r2SCAN+rVV10 predicts that Ba3Au4Sb2 (space group C2/m) has an unscreened free-electron (Drude) plasma energy of 3.02 eV, a minimum unscreened ħω_p over polarizations of 0.67 eV, a lowest plasmon excitation energy of 10.54 eV, a percentage of solar radiation absorbed by an opaque slab of 56 %, a T_vis of a 10 nm film of 28 % and a bandwidth of hyperbolic dispersion of 0.35 eV.
DFT (r2SCAN) gives Sc8PtAl2 (space group Immm) an EFG Vzz (Al) of -1.28 ×10²¹ V/m², a η of the EFG at Al of 0.52, a magnitude of CQ(Al) of 4.55 MHz and a highest nuclear quadrupole resonance frequency of aluminum of 1.30 MHz.
r2SCAN+rVV10 gives AgCuZrTe3 (space group No. 12) a ⟨V_Bader⟩(Ag) of 21.9 Å³, a ⟨V_Bader⟩(Cu) of 15.3 Å³, a ⟨V_Bader⟩(Zr) of 14.9 Å³ and a ⟨V_Bader⟩(Te) of 35.7 Å³.
r2SCAN+rVV10 predicts that K4TlCl5 (space group Immm) has a mean atoms-in-molecules (AIM) charge on K of 0.85 e, a mean atoms-in-molecules (AIM) charge on Tl of 0.71 e and a mean atoms-in-molecules (AIM) charge on Cl of -0.82 e.
r2SCAN+rVV10 gives CoVTe4 (space group No. 10) a ⟨V_Bader⟩(Co) of 12.0 Å³, a ⟨V_Bader⟩(V) of 11.6 Å³ and a ⟨V_Bader⟩(Te) of 30.7 Å³.
r2SCAN + spin-orbit coupling gives InNbF6 (space group No. 166) a r2SCAN Eg w/ SOC of 3.10 eV.
r2SCAN+rVV10 gives Ba4As2S (space group I-42d) a mean atoms-in-molecules (AIM) charge on Ba of 1.30 e, a mean atoms-in-molecules (AIM) charge on As of -1.85 e and a mean atoms-in-molecules (AIM) charge on S of -1.49 e.
DFT (r2SCAN) gives Ag2PbP2O7 (space group P-1) an E_f of -1.75 eV/atom.
DFT (r2SCAN) gives ScNiPt6 (space group No. 123) a total DOS at the Fermi energy calculated with SOC of 0.90 per eV per atom and a cohesive energy including spin-orbit coupling of 5.50 eV/atom.
DFT (r2SCAN) predicts that Sc2Ni3Ge (space group No. 194) has a ⟨V_Bader⟩(Sc) of 10.8 Å³, a ⟨V_Bader⟩(Ni) of 15.1 Å³ and a ⟨V_Bader⟩(Ge) of 17.4 Å³.
r2SCAN+rVV10 gives Ca4Pd3Bi8 (space group No. 115) an unscreened free-electron (Drude) plasma energy of 4.34 eV, a minimum unscreened ħω_p over polarizations of 1.88 eV, a lowest plasmon excitation energy of 13.26 eV, a −Re(ε)/Im(ε) at a wavelength of 633 nm of 1.5, a percentage of solar radiation absorbed by an opaque slab of 28 % and a T_vis of a 10 nm film of 44 %.
DFT (r2SCAN) gives LaBe3As3 (space group Pnma) a volume per atom of 18.0 Å3/atom.